DFT results

compound	symmetry	functional	mixing enthalpy with respect to C2/m MnAu2Ag6 and C2/m FeAu2Ag6 [meV/atom]	isotropic Poisson ratio (VRH)	longitudinal sound velocity vl (polycrystalline) [km s⁻¹]	vt (polycrystal) [km s⁻¹]	Debye temperature ΘD from the average sound velocity [K]
MnFeAu4Ag12	P-1	DFT-PBEsol	-1.228	0.373	3.827	1.724	228.0